Crystal & Space group & System & Functional & Result \\
\hline
Sn$_3$Ti$_5$P & P6$_3$/mcm & 119Sn Mössbauer effect & r²SCAN & Sn IS vs. CaSnO$_3$ or SnO$_2$ 1.72 mm/s; quadrupole splitting (QS) at the Sn site 1.28 mm/s; principal component of the electric field gradient at the tin site -14.2 ×10²¹ V/m²; electric field gradient asymmetry η at the tin nucleus 0.75 \\
SnAl$_2$AgBa & I4mm & 119Sn Mössbauer effect & r²SCAN & Sn IS vs. CaSnO$_3$ or SnO$_2$ 1.96 mm/s; quadrupole splitting (QS) at the Sn site 0.26 mm/s; principal component of the electric field gradient at the tin site -3.19 ×10²¹ V/m²; electric field gradient asymmetry η at the tin nucleus 0.00 \\
SnRh$_5$Si & P4/mmm & 119Sn Mössbauer effect & r²SCAN & Sn IS vs. CaSnO$_3$ or SnO$_2$ 1.27 mm/s; quadrupole splitting (QS) at the Sn site 0.15 mm/s; principal component of the electric field gradient at the tin site -1.76 ×10²¹ V/m²; electric field gradient asymmetry η at the tin nucleus 0.00 \\
Ag4Zn5Sn & Immm & 119Sn Mössbauer spectrum & r²SCAN & Sn IS vs. CaSnO$_3$ or SnO$_2$ 2.26 mm/s; quadrupole splitting (QS) at the Sn site 0.25 mm/s; principal component of the electric field gradient at the tin site -2.99 ×10²¹ V/m²; electric field gradient asymmetry η at the tin nucleus 0.00 \\
K2Sc2SnS6 & C2/m & 119Sn Mössbauer spectrum & r2SCAN+rVV10 & Sn IS vs. CaSnO$_3$ or SnO$_2$ 1.04 mm/s; quadrupole splitting (QS) at the Sn site 0.22 mm/s; principal component of the electric field gradient at the tin site -2.58 ×10²¹ V/m²; electric field gradient asymmetry η at the tin nucleus 0.32 \\
ZrSnP$_2$O$_8$ & C2/m & 119Sn Mössbauer effect & r²SCAN & Sn IS vs. CaSnO$_3$ or SnO$_2$ 4.59 mm/s; quadrupole splitting (QS) at the Sn site 0.84 mm/s; principal component of the electric field gradient at the tin site -9.78 ×10²¹ V/m²; electric field gradient asymmetry η at the tin nucleus 0.50 \\
SnNiAs & P2$_1$/c & 119Sn Mössbauer effect & r²SCAN & Sn IS vs. CaSnO$_3$ or SnO$_2$ 2.22 mm/s; quadrupole splitting (QS) at the Sn site 0.79 mm/s; principal component of the electric field gradient at the tin site -9.23 ×10²¹ V/m²; electric field gradient asymmetry η at the tin nucleus 0.46 \\
Na2PaSnTe4 & P2/m & 119Sn Mössbauer spectrum & r2SCAN+rVV10 & Sn IS vs. CaSnO$_3$ or SnO$_2$ 3.70 mm/s; quadrupole splitting (QS) at the Sn site -0.22 mm/s; principal component of the electric field gradient at the tin site 2.63 ×10²¹ V/m²; electric field gradient asymmetry η at the tin nucleus 0.04 \\
SnTi$_2$Sc & Cmcm & 119Sn Mössbauer effect & r²SCAN & Sn IS vs. CaSnO$_3$ or SnO$_2$ 1.74 mm/s; quadrupole splitting (QS) at the Sn site -0.08 mm/s; principal component of the electric field gradient at the tin site 0.90 ×10²¹ V/m²; electric field gradient asymmetry η at the tin nucleus 0.76 \\
Sn$_3$Y$_5$C & P6$_3$/mcm & 119Sn Mössbauer effect & r²SCAN & Sn IS vs. CaSnO$_3$ or SnO$_2$ 1.86 mm/s; quadrupole splitting (QS) at the Sn site -1.36 mm/s; principal component of the electric field gradient at the tin site 15.6 ×10²¹ V/m²; electric field gradient asymmetry η at the tin nucleus 0.55 \\
Sn$_2$Al$_4$La$_3$ & P$\bar{6}$2m & 119Sn Mössbauer effect & r²SCAN & Sn IS vs. CaSnO$_3$ or SnO$_2$ 1.93 mm/s; quadrupole splitting (QS) at the Sn site 1.48 mm/s; principal component of the electric field gradient at the tin site -17.9 ×10²¹ V/m²; electric field gradient asymmetry η at the tin nucleus 0.00 \\
MnRh4Sn2 & R-3m & 119Sn Mössbauer spectrum & r²SCAN & Sn IS vs. CaSnO$_3$ or SnO$_2$ 1.43 mm/s; quadrupole splitting (QS) at the Sn site -0.08 mm/s; principal component of the electric field gradient at the tin site 1.01 ×10²¹ V/m²; electric field gradient asymmetry η at the tin nucleus 0.00 \\
Hf₄AlSnN₂ & #187 & 119Sn Mössbauer spectrum & r²SCAN & Sn IS vs. CaSnO$_3$ or SnO$_2$ 1.90 mm/s; quadrupole splitting (QS) at the Sn site 1.99 mm/s; principal component of the electric field gradient at the tin site -24.0 ×10²¹ V/m²; electric field gradient asymmetry η at the tin nucleus 0.00 \\
ZrVSn & P4/nmm & 119Sn Mössbauer spectrum & r²SCAN & Sn IS vs. CaSnO$_3$ or SnO$_2$ 1.66 mm/s; quadrupole splitting (QS) at the Sn site 0.15 mm/s; principal component of the electric field gradient at the tin site -1.84 ×10²¹ V/m²; electric field gradient asymmetry η at the tin nucleus 0.00 \\
SnSr$_2$SbSe$_5$ & Cmc2$_1$ & 119Sn Mössbauer effect & r2SCAN+rVV10 & Sn IS vs. CaSnO$_3$ or SnO$_2$ 2.39 mm/s; quadrupole splitting (QS) at the Sn site 0.80 mm/s; principal component of the electric field gradient at the tin site -8.90 ×10²¹ V/m²; electric field gradient asymmetry η at the tin nucleus 0.71 \\
Sn$_6$CuTi$_{10}$ & P$\bar{3}$1m & 119Sn Mössbauer effect & r²SCAN & Sn IS vs. CaSnO$_3$ or SnO$_2$ 1.69 mm/s \\
SnNaCsF$_6$ & P312 & 119Sn Mössbauer effect & r²SCAN & Sn IS vs. CaSnO$_3$ or SnO$_2$ -0.25 mm/s; quadrupole splitting (QS) at the Sn site -0.09 mm/s; principal component of the electric field gradient at the tin site 1.08 ×10²¹ V/m²; electric field gradient asymmetry η at the tin nucleus 0.00 \\
Sn$_{12}$Pt$_4$La & Im$\bar{3}$ & 119Sn Mössbauer effect & r²SCAN & Sn IS vs. CaSnO$_3$ or SnO$_2$ 2.12 mm/s; quadrupole splitting (QS) at the Sn site -0.88 mm/s; principal component of the electric field gradient at the tin site 9.68 ×10²¹ V/m²; electric field gradient asymmetry η at the tin nucleus 0.78 \\
SnPdSe$_4$ & P2/m & 119Sn Mössbauer effect & r2SCAN+rVV10 & Sn IS vs. CaSnO$_3$ or SnO$_2$ 1.51 mm/s; quadrupole splitting (QS) at the Sn site 0.38 mm/s; principal component of the electric field gradient at the tin site -4.50 ×10²¹ V/m²; electric field gradient asymmetry η at the tin nucleus 0.34 \\
SnAu$_2$Y$_2$ & P4/mbm & 119Sn Mössbauer effect & r²SCAN & Sn IS vs. CaSnO$_3$ or SnO$_2$ 1.97 mm/s; quadrupole splitting (QS) at the Sn site -0.25 mm/s; principal component of the electric field gradient at the tin site 3.07 ×10²¹ V/m²; electric field gradient asymmetry η at the tin nucleus 0.00 \\
SnGe$_2$Te$_2$Se & Cmc2$_1$ & 119Sn Mössbauer effect & r2SCAN+rVV10 & Sn IS vs. CaSnO$_3$ or SnO$_2$ 3.31 mm/s; quadrupole splitting (QS) at the Sn site 1.07 mm/s; principal component of the electric field gradient at the tin site -11.5 ×10²¹ V/m²; electric field gradient asymmetry η at the tin nucleus 0.90 \\
SnPtTe & Pca2$_1$ & 119Sn Mössbauer effect & r²SCAN & Sn IS vs. CaSnO$_3$ or SnO$_2$ 2.01 mm/s; quadrupole splitting (QS) at the Sn site -1.62 mm/s; principal component of the electric field gradient at the tin site 19.5 ×10²¹ V/m²; electric field gradient asymmetry η at the tin nucleus 0.14 \\
Bi$_5$SnPt$_3$ & P2/m & 119Sn Mössbauer effect & r2SCAN+rVV10 & Sn IS vs. CaSnO$_3$ or SnO$_2$ 2.09 mm/s; quadrupole splitting (QS) at the Sn site 1.03 mm/s; principal component of the electric field gradient at the tin site -11.3 ×10²¹ V/m²; electric field gradient asymmetry η at the tin nucleus 0.77 \\
Li2FeSnO4 & C2/c & 119Sn Mössbauer spectrum & r²SCAN & Sn IS vs. CaSnO$_3$ or SnO$_2$ 0.35 mm/s; quadrupole splitting (QS) at the Sn site 0.80 mm/s; principal component of the electric field gradient at the tin site -9.15 ×10²¹ V/m²; electric field gradient asymmetry η at the tin nucleus 0.58 \\
SnScF$_7$ & P2$_1$ & 119Sn Mössbauer effect & r²SCAN & Sn IS vs. CaSnO$_3$ or SnO$_2$ -0.39 mm/s; quadrupole splitting (QS) at the Sn site 0.47 mm/s; principal component of the electric field gradient at the tin site -5.61 ×10²¹ V/m²; electric field gradient asymmetry η at the tin nucleus 0.08 \\
Bi$_2$SnIn$_3$ & C2/c & 119Sn Mössbauer effect & r2SCAN+rVV10 & Sn IS vs. CaSnO$_3$ or SnO$_2$ 2.79 mm/s; quadrupole splitting (QS) at the Sn site 0.76 mm/s; principal component of the electric field gradient at the tin site -9.15 ×10²¹ V/m²; electric field gradient asymmetry η at the tin nucleus 0.04 \\
BiSnAu$_3$ & P2$_1$/c & 119Sn Mössbauer effect & r²SCAN & Sn IS vs. CaSnO$_3$ or SnO$_2$ 2.53 mm/s; quadrupole splitting (QS) at the Sn site 0.51 mm/s; principal component of the electric field gradient at the tin site -6.02 ×10²¹ V/m²; electric field gradient asymmetry η at the tin nucleus 0.34 \\
Sn$_2$RhMg$_8$ & Immm & 119Sn Mössbauer effect & r²SCAN & Sn IS vs. CaSnO$_3$ or SnO$_2$ 1.97 mm/s; quadrupole splitting (QS) at the Sn site -0.23 mm/s; principal component of the electric field gradient at the tin site 2.49 ×10²¹ V/m²; electric field gradient asymmetry η at the tin nucleus 0.82 \\
Sn$_4$GaCa$_2$ & I4/mmm & 119Sn Mössbauer effect & r²SCAN & Sn IS vs. CaSnO$_3$ or SnO$_2$ 2.31 mm/s; quadrupole splitting (QS) at the Sn site 1.24 mm/s; principal component of the electric field gradient at the tin site 12.9 ×10²¹ V/m²; electric field gradient asymmetry η at the tin nucleus 1 \\
Sn$_2$GeI$_6$ & P$\bar{3}$1m & 119Sn Mössbauer effect & r2SCAN+rVV10 & Sn IS vs. CaSnO$_3$ or SnO$_2$ 4.05 mm/s; quadrupole splitting (QS) at the Sn site -0.08 mm/s; principal component of the electric field gradient at the tin site 0.98 ×10²¹ V/m²; electric field gradient asymmetry η at the tin nucleus 0.00 \\
Y2InSn & P4/mmm & 119Sn Mössbauer spectrum & r²SCAN & Sn IS vs. CaSnO$_3$ or SnO$_2$ 1.93 mm/s; quadrupole splitting (QS) at the Sn site 1.39 mm/s; principal component of the electric field gradient at the tin site -16.8 ×10²¹ V/m²; electric field gradient asymmetry η at the tin nucleus 0.00 \\
Sn$_3$Ca & Pm$\bar{3}$m & 119Sn Mössbauer effect & r²SCAN & Sn IS vs. CaSnO$_3$ or SnO$_2$ 2.59 mm/s; quadrupole splitting (QS) at the Sn site -1.06 mm/s; principal component of the electric field gradient at the tin site 12.8 ×10²¹ V/m²; electric field gradient asymmetry η at the tin nucleus 0.00 \\